Y3As2Bi (P-3m1), 33% unlike-species pairs, P3m1 ordering by MS-PBEl (remark: doubtful: a label or description may not fit the structure that was computed) => near-Fermi-level density of states (DOS, window half-width ≈ 0.4 eV) 0.178 states/eV per atom
BiS (P-3m1) by r²SCAN+D3(BJ) (remark: doubtful) => near-Fermi-level density of states (DOS, window half-width ≈ 0.4 eV) 0.136 states/eV per atom
WNi2Si3 (Pmc21), +1.5% biaxial strain in the (100) plane by optB88-vdW => near-Fermi-level density of states (DOS, window half-width ≈ 0.4 eV) 0.280 states/eV per atom
CaFe7O12 (Im-3) by r2SCAN meta-GGA (remark: not the ground state) => near-Fermi-level density of states (DOS, window half-width ≈ 0.4 eV) 0.550 states/eV per atom, degree of spin polarisation around E_F -52.68 %, largest single-site spin moment (m_max) 3.497 μ_B
Mg3IrO6 (R-3), under biaxial strain of -1% in the (0001) plane by DFT (PBEsol) => near-Fermi-level density of states (DOS, window half-width ≈ 0.4 eV) 0.616 states/eV per atom, energy relative to the unstrained structure 1.683 meV/atom, mean biaxial stress (tension positive) -2.317 GPa
MnFe3Ni12 (P4/mmm), ε_[110] = -0.5%, uniaxial by DFT (PBEsol) => near-Fermi-level density of states (DOS, window half-width ≈ 0.4 eV) 0.841 states/eV per atom, degree of spin polarisation around E_F -38.18 %, largest single-site spin moment (m_max) 3.205 μ_B, energy relative to the unstrained structure 0.264 meV/atom, σ (uniaxial, tension positive) -1.542 GPa
Y3MnAl3SiGe (P-6), AFM, alternating (0001) planes by HISS => near-Fermi-level density of states (DOS, window half-width ≈ 0.4 eV) 0.236 states/eV per atom, largest single-site spin moment (m_max) 3.901 μ_B
TaW2SnS8 (P3m1) by r²SCAN+D3(BJ) => near-Fermi-level density of states (DOS, window half-width ≈ 0.4 eV) 0.204 states/eV per atom
Hf12Te3S (P1) by OFR2 => near-Fermi-level density of states (DOS, window half-width ≈ 0.4 eV) 0.668 states/eV per atom
Cu8In3Sn (R3m) by optPBE-vdW => near-Fermi-level density of states (DOS, window half-width ≈ 0.4 eV) 0.288 states/eV per atom
BaY2Se3 (P-3m1), chemically ordered, C2/m by DFT-LDA => near-Fermi-level density of states (DOS, window half-width ≈ 0.4 eV) 0.451 states/eV per atom
Co5Cu2Ti7 (P4/mmm), on the lattice of Co5Cu2Al7 by r2SCAN meta-GGA => near-Fermi-level density of states (DOS, window half-width ≈ 0.4 eV) 1.064 states/eV per atom
NpSb2 (Cmce) by DFT (PBEsol) => near-Fermi-level density of states (DOS, window half-width ≈ 0.4 eV) 2.271 states/eV per atom, degree of spin polarisation around E_F 85.02 %, largest single-site spin moment (m_max) 3.513 μ_B [experimental value: ordered moment = 1.9 μB (LaSb2 type, for Np)]
CrNi2Al (Fm-3m) by r2SCAN meta-GGA => near-Fermi-level density of states (DOS, window half-width ≈ 0.4 eV) 0.690 states/eV per atom, degree of spin polarisation around E_F 3.88 %, largest single-site spin moment (m_max) 3.145 μ_B
hexagonal Laves phase Mn2Co3Ge (P63/mmc), -1% biaxial strain in the (11-20) plane by r²SCAN+rVV10 => near-Fermi-level density of states (DOS, window half-width ≈ 0.4 eV) 0.592 states/eV per atom, degree of spin polarisation around E_F -46.18 %, largest single-site spin moment (m_max) 3.872 μ_B
Co2Rh3NiAl6 (Pm) by r2SCAN meta-GGA => near-Fermi-level density of states (DOS, window half-width ≈ 0.4 eV) 0.419 states/eV per atom